Computed values

WC run on Au6CdZrS6 in R3 finished: CBM effective mass = 0.48 m₀
PBE run on YSiGeTaO₈ in I4̄m2 finished: CBM effective mass = 1.81 m₀